- fluorinated monoclinic HfO2(001), with 7.6 bridging F per nm²: r²SCAN ΔSCF on r²SCAN+rVV10 geometries (remark: its lab check passed, but had no case like this; one of several forms of this termination; the surface is metastable, as it has a lower form) core-level O 1s binding energy (interior line, about 5 Å deep, from the vacuum level, calibrated to one measured line) 536.44 eV
- α-cristobalite SiO2(101) with 4.9 single silanols per nm², surface O atom (bonded to Si, and to B of the adsorbate; 0.3 Å below the adsorbate-free surface's top heavy atom) beside the adsorbed product of the step B-O-H* + Hf(NMe2)4 → B-O-Hf(NMe2)3* + HNMe2 (earlier: BCl3 binds at O-H and loses Cl as HCl, then H2O replaces the grafted group's Cl with OH, releasing HCl (twice)), coverage 0.61 per nm²: PBEsol ΔSCF on r²SCAN+rVV10 geometries (remark: its lab check passed, but had no case like this; the product may have lower forms) core-level O 1s binding energy (from the vacuum level of the adsorbate-free surface, calibrated to one measured line) 537.91 eV, core-level O 1s binding-energy shift (relative to the substrate's own line) -0.04 eV